Simulation summary

* non-crystalline SiO2 carrying 4.1 OH per nm² of surface, surface O atom (bonded to Si, and to In of the adsorbate; 0.5 Å below the adsorbate-free surface's top heavy atom; one of 2 alike) beside the adsorbed product of the step O-H* + (O)2InMe* → (O)3In* + CH4 (earlier: InMe3 binds at O-H and loses Me as CH4, then the grafted group loses Me as CH4 to another O-H), 0.69 nm⁻² coverage: r2SCAN+rVV10 (remark: one small patch, and a learned potential made the glass; the surface is metastable, as it has a lower form; the product may have lower forms) d(O–Si) 1.62 angstrom, bond length between surface O and adsorbate In 1.99 angstrom